DFT results

Calculations on hexagonal Al₃AuHf₃Ir₂ (P-62m, no. 189) with DFT-r2SCAN yield a unscreened plasma energy of free electrons of 3.40 eV, a least unscreened plasma energy over polarisations of 0.70 eV, a lowest plasmon of 17.42 eV, a sunlight absorbed by an opaque piece of 44 %, a daylight through a 10 nm film of 21 % and a width of hyperbolic range of 0.60 eV.
With DFT-HSE06, we obtain for hexagonal AgAuIn₂O₄ (P-6m2, no. 187) a calculated least direct gap of 2.20 eV, a calculated band gap with spin-orbit coupling of 0.59 eV and a calculated least direct gap with spin-orbit coupling of 1.94 eV.
With DFT-r2SCAN, we obtain for hexagonal Ir₆LaSn₄ (P-6m2, no. 187) a bulk modulus of 188 GPa.
With DFT-r2SCAN, we obtain for tetragonal Ag₂MgSc (P4/mmm, no. 123) a formation energy of -0.24 eV/atom.
Calculations on orthorhombic K₂NpO₅Tl (Immm, no. 71) with DFT-r2SCAN yield a field gradient Vzz (Np) of -49.6 ×10²¹ V/m² and a field gradient's asymmetry (Np) of 0.03.
Calculations on tetragonal Ge₄Ir₃La₂Zr (P-4m2, no. 115) with DFT-r2SCAN yield an interband ε2 (0.5 eV) of 56, an interband ε2 (0.75 eV) of 31, an interband ε2 (1 eV) of 23, an interband ε2 (1.25 eV) of 18, an interband ε2 (1.5 eV) of 20 and an interband ε2 (2 eV) of 13.
With DFT-r2SCAN, we obtain for orthorhombic Ir₂PtTi₃ (Cmmm, no. 65) a states at the Fermi level per eV per atom of its element (Ti 3d) of 1.10, a states at the Fermi level per eV per atom of its element (Ir 5d) of 0.31 and a states at the Fermi level per eV per atom of its element (Pt 5d) of 0.22.
Calculations on monoclinic Cd₂K₂O₆Po (C2/m, no. 12) with DFT-r2SCAN yield a formation energy of -1.31 eV/atom.
Calculations on K2LaHoS4 (P2/m) with r2SCAN+rVV10 yield a nearest neighbours (Ho–S) of 2.75 Å, a nearest neighbours (La–S) of 2.87 Å and a nearest neighbours (K–S) of 3.15 Å.
Calculations on tetragonal Fe₃V₂Zn (P4/mmm, no. 123) with DFT-r2SCAN yield a colour CIELAB (L*) of 80, a colour CIELAB (a*) of 1, a colour CIELAB (b*) of 4 and a colour CIELAB (C*) of 4.
Calculations on triclinic C₃₀H₂₄CoN₄O₁₄ (P-1, no. 2) with r2SCAN+rVV10 yield a calculated least direct gap of 0.97 eV.
Calculations on monoclinic Br₅Fr₃Rb₂ (C2/m, no. 12) with r2SCAN+rVV10 yield a nearest neighbours (Rb–Br) of 3.45 Å and a nearest neighbours (Fr–Br) of 3.62 Å.